seventh transition state in the aqueous cleavage of the Si-N bond of SiF2-NH in the ring SiF2NH(SiH2NH)2 (a cluster model of silicon nitride) by acid hydrolysis with H3O⁺, 3 further explicit waters, etchant at 1 mol/L, associative path; at this point: Si-N breaks / B3LYP-D4/C-PCM / Si-N distance (bond to the leaving group) 2.776 Å / magnitude of the imaginary frequency 82 cm-1
fourth transition state in the aqueous cleavage of the Si-N bond of Si(NH2)(OH)2-NHSiH3 (a cluster model of silicon nitride) by F⁻, 3 further explicit waters, etchant at 1 mol/L, associative path; at this point: Si-N breaks / B3LYP-D4/C-PCM / Si-N distance (bond to the leaving group) 2.342 Å / magnitude of the imaginary frequency 144 cm-1
gaseous Si(NMe2)2 / PBE0-D3(BJ) / Si-N distance (centre to ligand) 1.730 Å / intrinsic atomic orbital charge on the central Si 0.58 e / Bader charge on the central Si 1.51 e
second transition state in the aqueous cleavage of the Si-N bond of Si(NH2)2F-NHSiH3 (a cluster model of silicon nitride) by H3PO4 with H3O⁺, 3 further explicit waters, etchant at 1 mol/L, its parts already together, associative path; at this point: 3 H transfers / B3LYP-D4/C-PCM / Si-N distance (bond to the leaving group) 1.735 Å / magnitude of the imaginary frequency 570 cm-1
third intermediate in the aqueous cleavage of the Si-N bond of Si(NH2)3-NHSiH3 (a cluster model of silicon nitride) by H2SO4, 3 further explicit waters, etchant at 1 mol/L, its parts already together, associative path; at this point: adduct / B3LYP-D4/C-PCM / Si-N distance (bond to the leaving group) 1.711 Å / Si-O distance (new bond) 1.636 Å / angle between the new bond and the bond to the leaving group 126 degrees
second saddle point on the path by which water, aided by H2SO4, cleaves the Si–N bond of the silicon nitride model compound Si(OH)3-NH2 in aqueous solution, 3 further explicit waters, etchant at 1 mol/L, its parts already together, associative path; at this point: H transfer / B3LYP-D4/C-PCM / Si-N distance (bond to the leaving group) 1.957 Å / magnitude of the imaginary frequency 521 cm-1
gaseous SiH3N(C(CH3)(NCH(CH3)2))(CH(CH3)2) / PBE0-D3(BJ) / Si-N distance 1.77 Å / shortest Si-H distance 1.480 Å / longest Si-H distance 1.50 Å
intermediate in the aqueous cleavage of the Si-N bond of Si(OH)3-N(SiH3)2 (a cluster model of silicon nitride) by water (helped by HF), 3 further explicit waters, etchant at 1 mol/L, associative path; at this point: adduct / B3LYP-D4/C-PCM / Si-N distance (bond to the leaving group) 2.010 Å
the second transition state in the aqueous cleavage of the Si-N bond of Si(NH2)(OH)2-NH2 (a cluster model of silicon nitride) by F⁻, 3 further explicit waters, etchant at 1 mol/L, associative path; at this point: H transfer / B3LYP-D4/C-PCM / Si-N distance (bond to the leaving group) 1.871 Å / magnitude of the imaginary frequency 1031 cm-1
third intermediate in the aqueous cleavage of the Si-N bond of Si(NHSiH3)(NH2)2-NH2 (a cluster model of silicon nitride) by acid hydrolysis with H3O⁺, 3 further explicit waters, etchant at 1 mol/L, associative path; at this point: adduct / B3LYP-D4/C-PCM / Si-N distance (bond to the leaving group) 1.989 Å / Si-O distance (new bond) 1.658 Å / angle between the new bond and the bond to the leaving group 86 degrees
first saddle point along the reaction coordinate for Si–N cleavage by HF2⁻ in water (SiCN modeled as a Si(CH3)3-NHSiH3 cluster), 3 further explicit waters, etchant at 1 mol/L, associative path; at this point: Si-F forms / B3LYP-D4/C-PCM / Si-N distance (bond to the leaving group) 1.912 Å / magnitude of the imaginary frequency 83 cm-1 / Si-F distance (forming bond) 2.572 Å / angle between the forming bond and the bond to the leaving group 171 degrees
sixth transition state in the aqueous cleavage of the Si-N bond of Si(NH2)F2-NH2 (a cluster model of silicon nitride) by H3PO4, 3 further explicit waters, etchant at 1 mol/L, associative path; at this point: Si-N breaks / B3LYP-D4/C-PCM / Si-N distance (bond to the leaving group) 3.046 Å / magnitude of the imaginary frequency 118 cm-1
second transition state of the Si-N bond-breaking wet-etch reaction of Si(NHSiH3)2F-NHSiH3 (SiN_x cluster model) with aqueous H2PO4⁻, 3 further explicit waters, etchant at 1 mol/L, associative path; at this point: H transfer / B3LYP-D4/C-PCM / Si-N distance (bond to the leaving group) 1.814 Å / magnitude of the imaginary frequency 526 cm-1
first transition state in the aqueous cleavage of the Si-N bond of Si(NH2)(OH)2-NH2 (a cluster model of silicon nitride) by F⁻, 3 further explicit waters, etchant at 1 mol/L, associative path; at this point: Si-F forms / B3LYP-D4/C-PCM / Si-N distance (bond to the leaving group) 1.732 Å / magnitude of the imaginary frequency 154 cm-1 / Si-F distance (forming bond) 2.376 Å / angle between the forming bond and the bond to the leaving group 81 degrees
second transition state (TS2) for breaking the Si-N bond of the Si3N4 model cluster Si(NH2)2F-NH2 with H3PO4 in water, 3 further explicit waters, etchant at 1 mol/L, associative path; at this point: H transfer / B3LYP-D4/C-PCM / Si-N distance (bond to the leaving group) 1.970 Å / magnitude of the imaginary frequency 377 cm-1
first intermediate in the aqueous cleavage of the Si-N bond of Si(NH2)3-N(SiH3)2 (a cluster model of silicon nitride) by HF with HCl, 3 further explicit waters, etchant at 1 mol/L, its parts already together, associative path; at this point: adduct / B3LYP-D4/C-PCM / Si-N distance (bond to the leaving group) 1.728 Å / Si-O distance (new bond) 1.895 Å / angle between the new bond and the bond to the leaving group 94 degrees
transition state of the first step of aqueous silicon–nitrogen bond cleavage by OH⁻ in the silicon nitride model compound Si(NHSiH3)(OH)2–NHSiH3, 3 further explicit waters, etchant at 1 mol/L, associative path; at this point: Si-O forms / B3LYP-D4/C-PCM / Si-N distance (bond to the leaving group) 1.725 Å / magnitude of the imaginary frequency 178 cm-1 / Si-O distance (forming bond) 2.345 Å / angle between the forming bond and the bond to the leaving group 83 degrees
first transition state in the aqueous cleavage of the Si-N bond of Si(NH2)2F-NHSiH3 (a cluster model of silicon nitride) by HF with H3O⁺, 3 further explicit waters, etchant at 1 mol/L, its parts already together, associative path; at this point: Si-F forms and 3 H transfers / B3LYP-D4/C-PCM / Si-N distance (bond to the leaving group) 1.688 Å / magnitude of the imaginary frequency 116 cm-1 / Si-F distance (forming bond) 2.480 Å / angle between the forming bond and the bond to the leaving group 79 degrees
transition state of the gas-phase reaction Si(CH3)3(N(CH3)2) + cyclo[OSiH2OSiH2OSiH2OSiH2] → Si(CH3)3(OSiH2OSiH2OSiH2OSiH2N(CH3)2), singlet path; second reactant: a molecular model of a siloxane ring of four Si; surface modeled: silica / ωB97X-D3(BJ) / Si-N distance (forming bond) 1.86 Å / Si-N Mayer bond order (forming bond) 0.76
second transition state of the Si-N bond-breaking wet-etch reaction of Si(NH2)(OH)2-NHSiH3 (SiN_x cluster model) with aqueous OH⁻, 3 further explicit waters, etchant at 1 mol/L, associative path; at this point: H transfer / B3LYP-D4/C-PCM / Si-N distance (bond to the leaving group) 1.741 Å / magnitude of the imaginary frequency 775 cm-1
second intermediate in the aqueous cleavage of the Si-N bond of Si(NH2)3-N(SiH3)2 (a cluster model of silicon nitride) by HF2⁻ with NH4⁺, 3 further explicit waters, etchant at 1 mol/L, its parts already together, associative path; at this point: adduct / B3LYP-D4/C-PCM / Si-N distance (bond to the leaving group) 1.742 Å / Si-F distance (new bond) 1.707 Å / angle between the new bond and the bond to the leaving group 93 degrees
gaseous Si(hmds)(OMe)3, hmds: bis(trimethylsilyl)amido / PBE0-D3(BJ) / Si-N distance (centre to ligand) 1.710 Å / Si-O distance (centre to ligand) 1.632 Å / intrinsic atomic orbital charge on the central Si 1.72 e / Bader charge on the central Si 3.24 e
first intermediate in the aqueous cleavage of the Si-N bond of Si(NH2)2F-NHSiH3 (a cluster model of silicon nitride) by water, no further explicit waters, etchant at 1 mol/L, associative path; at this point: adduct / B3LYP-D4/C-PCM / Si-N distance (bond to the leaving group) 1.741 Å / Si-O distance (new bond) 1.689 Å / angle between the new bond and the bond to the leaving group 117 degrees
transition state of the gas-phase reaction Si(CH3)3(N(CH3)2) + SiF(OSiH3)3 → SiF(CH3)3 + Si(OSiH3)3(N(CH3)2), singlet path; second reactant: a molecular model of a fluoride; surface modeled: silica / ωB97X-D3(BJ) / Si-N distance (forming bond) 1.81 Å / Si-N Mayer bond order (forming bond) 0.87
first intermediate in the aqueous cleavage of the Si-N bond of Si(NH2)(OH)2-NH2 (a cluster model of silicon nitride) by acid hydrolysis with H3O⁺, 3 further explicit waters, etchant at 1 mol/L, associative path; at this point: adduct / B3LYP-D4/C-PCM / Si-N distance (bond to the leaving group) 1.940 Å
second transition state in the aqueous cleavage of the Si-N bond of Si(OH)3-NHSiF3 (a cluster model of silicon nitride) by water, 3 further explicit waters, in pure water, associative path; at this point: Si-N breaks and H transfer / B3LYP-D4/C-PCM / Si-N distance (bond to the leaving group) 1.977 Å / magnitude of the imaginary frequency 661 cm-1
the gas-phase protolysis SiH3N(CH3)2 + HCl → SiH3Cl + HN(CH3)2 / ωB97X-D3(BJ) / Si-N distance (reacting bond in the first reactant) 1.72 Å / Si-N Mayer bond order (reacting bond in the first reactant) 1.11 / Hirshfeld charge on the Si in the first reactant 0.34 e / H-Cl distance (reacting bond in the second reactant) 1.28 Å / H-Cl Mayer bond order (reacting bond in the second reactant) 0.99
INT2 for aqueous H3PO4-assisted Si–N hydrolysis of the Si3N4 model cluster Si(NH2)(OH)2-NHSiH3, 3 further explicit waters, etchant at 1 mol/L, associative path; at this point: adduct / B3LYP-D4/C-PCM / Si-N distance (bond to the leaving group) 1.764 Å
transition state (TS) of C6H5NH2(g) + Si(OCH3)(OSiH3)3(g) → CH3OH(g) + Si(OSiH3)3(NHC6H5)(g), singlet path; second reactant: a molecular model of a methoxy group; surface modeled: silica / ωB97X-D3(BJ) / Si-N distance (forming bond) 1.90 Å / Si-N Mayer bond order (forming bond) 0.77
second intermediate that forms as the OH⁻ ion splits the Si–N bond of an aqueous Si(NH2)2(OH)-NHSiH3 cluster used to model Si3N4, 3 further explicit waters, etchant at 1 mol/L, associative path; at this point: adduct / B3LYP-D4/C-PCM / Si-N distance (bond to the leaving group) 2.078 Å
second transition state (TS2) for breaking the Si-N bond of the Si3N4 model cluster Si(NHSiH3)2(OH)-NHSiH3 with H2SO4 in water, 3 further explicit waters, etchant at 1 mol/L, its parts already together, associative path; at this point: H transfer / B3LYP-D4/C-PCM / Si-N distance (bond to the leaving group) 2.017 Å / magnitude of the imaginary frequency 960 cm-1
fourth transition state in the aqueous cleavage of the Si-N bond of SiF3-NHSi(OH)3 (a cluster model of silicon nitride) by HF, 3 further explicit waters, etchant at 1 mol/L, associative path; at this point: Si-N breaks / B3LYP-D4/C-PCM / Si-N distance (bond to the leaving group) 3.362 Å / magnitude of the imaginary frequency 37 cm-1